DFT results

Compound, Space group, System, Theory, Remark, Result
monoclinic ordered Cs0.5Rb0.5I4, #7, -, GGA-PBE, -, volume 52 Å^3/atom
orthorhombic HfSnSe4, #65, -, GGA-PBE, doubtful: it includes the strain energy of another functional's geometry, energy per atom referenced to the R-3m structure -69.13 meV/atom
Pt2GeSi, P4/mmm, -, GGA-PBE, -, density of electronic states g(E) within roughly 0.2 eV on either side of the Fermi level 0.493 states/eV per atom; mean Fermi velocity ⟨vF⟩ 6.715 10⁵ m/s
hexagonal Ti6VSiC4, #187, under biaxial strain of +3% in the (10-10) plane, GGA-PBEsol, -, density of electronic states g(E) within roughly 0.4 eV on either side of the Fermi level 0.539 states/eV per atom; spin polarization around the Fermi energy 1.17 %; maximum site-projected spin moment 0.705 μ_B; direction-averaged in-plane stress σip (positive for tension) 9.879 GPa
rhombohedral ordered MgSi0.5Ge0.5O3, #146, under biaxial strain of +1.5% in the (0001) plane, PBE0@PBE, -, "calculated direct gap Eg,dir 7.228 eV"
monoclinic PdAs2S6, #12, -, DFT-LDA, -, density of electronic states g(E) within roughly 0.2 eV on either side of the Fermi level 0.247 states/eV per atom
trigonal MnFe2Co, #156, -, MEAM (force field), without LO-TO splitting, highest Γ-point phonon frequency 276 cm⁻¹
hexagonal SbNbP2Cl2, #187, -, DFT-LDA, -, density of electronic states g(E) within roughly 0.2 eV on either side of the Fermi level 0.515 states/eV per atom
tetragonal TaNbCN, #123, under biaxial strain of +2.4% in the (001) plane, GGA-PBEsol, -, density of electronic states g(E) within roughly 0.2 eV on either side of the Fermi level 0.409 states/eV per atom; mean Fermi velocity ⟨vF⟩ 8.650 10⁵ m/s; E(ε) − E(0) 29.79 meV/atom; direction-averaged in-plane stress σip (positive for tension) 17.59 GPa
cubic Mg2LaNbO6, #225, -, GGA-PBEsol, -, mass per unit volume 4.106 g/cm³; average nearest-neighbor distance 2.200 Å; unit cell dimension a 8.476 Å; average of the 12 shortest interatomic distances from the Mg site 3.001 Å
rhombohedral CsAsF6, #148, at the lattice parameters of CsSbF6, GGA-PBE, doubtful; without LO-TO splitting, highest Γ-point phonon frequency 633 cm⁻¹
tetragonal ordered Sr0.5Ca0.5SnO3, #123, -, GGA-PBE, doubtful, direction-averaged hole mass mh (harmonic mean) 1.027 m_e